Computed values

Task: estimate the r2SCAN result for Pt2RhGe [P4/mmm, no. 123].
Answer: color coordinate L* 84, CIE 1976 a* coordinate -2, CIELAB yellow-blue coordinate b* 2 and chroma (C*ab) 3

Q: What does r2SCAN give for Zn2AuInS4 [I-42m, no. 121]?
A: The m*_DOS (electrons) is 0.14 mₑ, the CB effective density of states at room temperature is 1.3e+18 cm⁻³, the energy difference between the first and second conduction bands is 2.38 eV, the effective hole mass is 0.82 mₑ, the mdh* is 2.0 mₑ and the effective density of states at the valence band edge at room temperature is 7.1e+19 cm⁻³.